[r2SCAN] AgAu6Mg5 in Immm, no. 71: G-modulus = 24.9 GPa, E-modulus = 68.7 GPa, lateral contraction ratio ν = 0.38, density = 11.2 g/cc, bulk modulus (K) = 96.4 GPa, universal anisotropic index = 8.2
[r2SCAN] Au3GeLa4 in Pmm2, no. 25: G-modulus = 18.6 GPa, E-modulus = 51.2 GPa, lateral contraction ratio ν = 0.37, density = 9.09 g/cc, bulk modulus (K) = 67.4 GPa, universal anisotropic index = 1.5
[r²SCAN+U] Y2BiFeO7 in Imma: G-modulus = 89.2 GPa, E-modulus = 228 GPa, lateral contraction ratio ν = 0.28, density = 6.55 g/cc, bulk modulus (K) = 171 GPa, universal anisotropic index = 0.10
[r2SCAN] Zr3SnN2 in P63/mmc: G-modulus = 104 GPa, E-modulus = 261 GPa, lateral contraction ratio ν = 0.26, density = 7.54 g/cc, bulk modulus (K) = 178 GPa, universal anisotropic index = 0.03
[r²SCAN+rVV10] orthorhombic SiP2 in Pbam: G-modulus = 18.6 GPa, E-modulus = 45.0 GPa, lateral contraction ratio ν = 0.21, density = 2.41 g/cc, bulk modulus (K) = 18.3 GPa, universal anisotropic index = 7.5; vs observed: SiP2 (phase not stated): bulk modulus = 128.4 GPa (298 K)
[r2SCAN] La3Pd2Sn4 in C2/m, no. 12: G-modulus = 31.5 GPa, E-modulus = 82.6 GPa, lateral contraction ratio ν = 0.31, density = 7.64 g/cc, bulk modulus (K) = 72.7 GPa, universal anisotropic index = 1.2
[r²SCAN+rVV10] C12H16FeN2O8 in C2/m, no. 12: G-modulus = 6.9 GPa, E-modulus = 18.5 GPa, lateral contraction ratio ν = 0.35, density = 1.79 g/cc, bulk modulus (K) = 17.5 GPa, universal anisotropic index = 7.1
[r²SCAN+U] CuMg14CoO16 in Pmmm: G-modulus = 122 GPa, E-modulus = 295 GPa, lateral contraction ratio ν = 0.21, density = 4.00 g/cc, bulk modulus (K) = 169 GPa, universal anisotropic index = 0.23
[r2SCAN] Ga3La in C2/m, no. 12: G-modulus = 51.5 GPa, E-modulus = 125 GPa, lateral contraction ratio ν = 0.22, density = 6.71 g/cc, bulk modulus (K) = 73.0 GPa, universal anisotropic index = 0.40
[r2SCAN] MnRhZn6 in Fm-3m, no. 225: G-modulus = 52.1 GPa, E-modulus = 137 GPa, lateral contraction ratio ν = 0.31, density = 8.41 g/cc, bulk modulus (K) = 123 GPa, universal anisotropic index = 1.0
[r2SCAN] AgBa5Pd2 in I4/mcm, no. 140: G-modulus = 8.1 GPa, E-modulus = 21.6 GPa, lateral contraction ratio ν = 0.33, density = 5.57 g/cc, bulk modulus (K) = 21.2 GPa, universal anisotropic index = 0.31
[r2SCAN] Au2SnSr2 in Immm, no. 71: G-modulus = 22.6 GPa, E-modulus = 59.3 GPa, lateral contraction ratio ν = 0.31, density = 8.32 g/cc, bulk modulus (K) = 52.3 GPa, universal anisotropic index = 0.38